Simulation summary

According to r2SCAN+rVV10 with HSE06 band edges, the AgCd₂GaS₄(110) (Pmn2₁)/zinc oxide (101̄0) (P6₃mc) interface has a valence band discontinuity ΔEv (positive if higher in AgCd₂GaS₄) of 0.868 eV and a conduction band discontinuity ΔEc (positive if higher in AgCd₂GaS₄) of 0.572 eV.
According to r2SCAN+rVV10 with HSE06 band edges, the MgAl₂Se₄(0001) (R3̄m)/neodymium niobate (221̄) (C2/c) interface (remark: 4f levels left out) has a valence band discontinuity ΔEv (positive if higher in MgAl₂Se₄) of 2.85 eV and a conduction band discontinuity ΔEc (positive if higher in MgAl₂Se₄) of -0.380 eV.
At the r2SCAN+rVV10 with HSE06 band edges level, the Sr₃As₄(010) (Fdd2)/aluminum arsenide (110) (F4̄3m) interface shows a valence band discontinuity ΔEv (positive if higher in Sr₃As₄) of 0.586 eV and a conduction band discontinuity ΔEc (positive if higher in Sr₃As₄) of -0.263 eV.
According to r2SCAN+rVV10 with HSE06 band edges, the thallium bromide (110) (Pm3̄m)/bismuth telluride (0001) (R3̄m) interface has a valence band discontinuity ΔEv (positive if higher in TlBr) of -0.389 eV and a conduction band discontinuity ΔEc (positive if higher in TlBr) of 1.20 eV.
At the r2SCAN+rVV10 with HSE06 band edges level, P-3m1 SnS2(0001) on F-43m ScPtSb(110) shows a valence band discontinuity ΔEv (positive if higher in SnS₂) of -1.97 eV and a conduction band discontinuity ΔEc (positive if higher in SnS₂) of -0.463 eV.
According to r2SCAN+rVV10 with HSE06 band edges, the sodium antimonide (0001) (P6₃/mmc)/tungsten disulfide (0001) (P6₃/mmc) interface has a valence band discontinuity ΔEv (positive if higher in Na₃Sb) of 1.08 eV and a conduction band discontinuity ΔEc (positive if higher in Na₃Sb) of 0.466 eV.
At the r2SCAN+rVV10 with HSE06 band edges level, the zirconium trisulfide (001) (P2₁/m)/Bi₂Te₂S(0001) (R3̄m) interface, coincidence cell 2 shows a valence band discontinuity ΔEv (positive if higher in ZrS₃) of -1.31 eV and a conduction band discontinuity ΔEc (positive if higher in ZrS₃) of 0.423 eV.
According to r2SCAN+rVV10 with HSE06 band edges, Fm-3m LiBr(100) on Fd-3m Si(100) has a valence band discontinuity ΔEv (positive if higher in LiBr) of -1.70 eV and a conduction band discontinuity ΔEc (positive if higher in LiBr) of 3.32 eV.
At the r2SCAN+rVV10 with HSE06 band edges level, the cadmium selenide (110) (F4̄3m)/LiC(011) (Immm) interface shows a valence band discontinuity ΔEv (positive if higher in CdSe) of 1.76 eV and a conduction band discontinuity ΔEc (positive if higher in CdSe) of -1.49 eV.
According to r2SCAN+rVV10 with HSE06 band edges, the AgIn₅Se₈(001) (P4̄2m)/barium titanate (100) (P4mm) interface has a valence band discontinuity ΔEv (positive if higher in AgIn₅Se₈) of 0.866 eV and a conduction band discontinuity ΔEc (positive if higher in AgIn₅Se₈) of -1.24 eV.
At the r2SCAN+rVV10 with HSE06 band edges level, Pnna GeAsSe(001) on Pbca HfO2(001) shows a valence band discontinuity ΔEv (positive if higher in GeAsSe) of 2.04 eV and a conduction band discontinuity ΔEc (positive if higher in GeAsSe) of -1.69 eV.
According to r2SCAN+rVV10 with HSE06 band edges, the strontium titanate (110) (Pm3̄m)/strontium pyrotantalate (010) (Cmcm) interface has a valence band discontinuity ΔEv (positive if higher in SrTiO₃) of 0.813 eV and a conduction band discontinuity ΔEc (positive if higher in SrTiO₃) of -0.209 eV.
According to r2SCAN+rVV10 with HSE06 band edges, the GST(0001) (P3̄m1)/CaZn₂As₂(0001) (P3̄m1) interface has a valence band discontinuity ΔEv (positive if higher in Ge₂Sb₂Te₅) of -0.494 eV and a conduction band discontinuity ΔEc (positive if higher in Ge₂Sb₂Te₅) of -1.38 eV.
According to r2SCAN+rVV10 with HSE06 band edges, the praseodymium niobate (010) (C2/c)/silicon(110) (Fd3̄m) interface, coincidence cell 2 (remark: 4f levels left out) has a valence band discontinuity ΔEv (positive if higher in PrNbO₄) of -3.85 eV and a conduction band discontinuity ΔEc (positive if higher in PrNbO₄) of 0.277 eV.
According to r2SCAN+rVV10 with HSE06 band edges, the cadmium telluride (110) (F4̄3m)/aluminum phosphide (110) (F4̄3m) interface has a valence band discontinuity ΔEv (positive if higher in CdTe) of 0.303 eV and a conduction band discontinuity ΔEc (positive if higher in CdTe) of -0.671 eV.
At the r2SCAN+rVV10 with HSE06 band edges level, the magnesium sulfide (100) (Fm3̄m)/Ba₂ZnBi₂(010) (Ibam) interface shows a valence band discontinuity ΔEv (positive if higher in MgS) of -2.76 eV and a conduction band discontinuity ΔEc (positive if higher in MgS) of 1.04 eV.
At the r2SCAN+rVV10 with HSE06 band edges level, Fm-3m SrCl2(111) on Pm-3m BaSnO3(100) shows a valence band discontinuity ΔEv (positive if higher in SrCl₂) of -0.918 eV and a conduction band discontinuity ΔEc (positive if higher in SrCl₂) of 3.14 eV.
At the r2SCAN+rVV10 with HSE06 band edges level, Fdd2 Sr3As4(010) on Pm-3m SrTiO3(110) shows a valence band discontinuity ΔEv (positive if higher in Sr₃As₄) of 3.00 eV and a conduction band discontinuity ΔEc (positive if higher in Sr₃As₄) of 0.798 eV.
At the r2SCAN+rVV10 with HSE06 band edges level, the Rb₂PtS₂(011) (Immm)/germanium(111) (Fd3̄m) interface shows a valence band discontinuity ΔEv (positive if higher in Rb₂PtS₂) of -0.792 eV and a conduction band discontinuity ΔEc (positive if higher in Rb₂PtS₂) of 0.947 eV.
According to r2SCAN+rVV10 with HSE06 band edges, Fm-3m PbTe(100) on P42/mnm SnO2(110) has a valence band discontinuity ΔEv (positive if higher in PbTe) of 3.13 eV and a conduction band discontinuity ΔEc (positive if higher in PbTe) of 0.658 eV.
According to r2SCAN+rVV10 with HSE06 band edges, P-3m1 ZrSe2(0001) on Pnnm RuP2(010) has a valence band discontinuity ΔEv (positive if higher in ZrSe₂) of 0.409 eV and a conduction band discontinuity ΔEc (positive if higher in ZrSe₂) of 0.208 eV.
According to r2SCAN+rVV10 with HSE06 band edges, the silver aluminum sulfide (101) (I4̄2d)/calcium fluoride (111) (Fm3̄m) interface has a valence band discontinuity ΔEv (positive if higher in AgAlS₂) of 4.44 eV and a conduction band discontinuity ΔEc (positive if higher in AgAlS₂) of -1.86 eV.
At the r2SCAN+rVV10 with HSE06 band edges level, the lithium sulfide (110) (Fm3̄m)/copper gallium diselenide (110) (I4̄2d) interface shows a valence band discontinuity ΔEv (positive if higher in Li₂S) of -1.77 eV and a conduction band discontinuity ΔEc (positive if higher in Li₂S) of 1.19 eV.
According to r2SCAN+rVV10 with HSE06 band edges, I-43d Bi4Si3O12(100) on P42/mmc PtS(101) has a valence band discontinuity ΔEv (positive if higher in Bi₄Si₃O₁₂) of -2.17 eV and a conduction band discontinuity ΔEc (positive if higher in Bi₄Si₃O₁₂) of 1.10 eV.